DFT results

| formula | symmetry | method | result |
|---|---|---|---|
| Na2DyTmS4 | P2/m | DFT (r2SCAN) | DOS effective mass m_d* of the conduction band 1.1 m_e; 300 K effective density of conduction-band states N_C 3e+19 per cm³; gap to the next-higher conduction band 0.02 eV; effective mass of a hole (m*_h) 0.96 m_e; density of states effective mass of holes 1.9 m_e; effective density of states in the valence band at 300 K 6.6e+19 per cm³ |
| orthorhombic GaRu2Y2 | Immm, #71 | DFT (r2SCAN) | imaginary dielectric function ε_2 (interband only) at 0.5 eV 45; imaginary dielectric function ε_2 (interband only) at 0.75 eV 33; imaginary dielectric function ε_2 (interband only) at 1 eV 40; imaginary dielectric function ε_2 (interband only) at 1.25 eV 37; imaginary dielectric function ε_2 (interband only) at 1.5 eV 23; imaginary dielectric function ε_2 (interband only) at 2 eV 16 |
| SrThAs2 | R-3m | r2SCAN+rVV10 | Th–As nearest-neighbor distance 2.99 angstrom; Sr–As nearest-neighbor distance 3.18 angstrom |
| tetragonal ZnPd3Ca2Ge4 | P-4m2, #115 | DFT (r2SCAN) | per-atom electron population of the occupied Ge(4p) states 3.2; centre of gravity of the occupied Ge 4p states with respect to the Fermi energy -3.08 eV |
| cubic Co10VB3 | Fm-3m, #225 | DFT (r2SCAN) | atomic volume 9.8 A^3/atom |
| BaSrCaSeO6 | F-43m | DFT (r2SCAN) | magnitude of the O quadrupole coupling constant 8.58 MHz; highest zero-field quadrupole resonance frequency of the O nuclei 2.57 MHz |
| tetragonal RhTi10Sb5 | I422, #97 | DFT (r2SCAN) | Bader partial charge averaged over Ti sites 1.01 e; Bader partial charge averaged over Rh sites -1.91 e; Bader partial charge averaged over Sb sites -1.63 e |
| orthorhombic Sn2Ga2La3 | Immm, #71 | DFT (r2SCAN) | Fermi-level density of states g(E_F) in the presence of SOC 0.48 per eV per atom |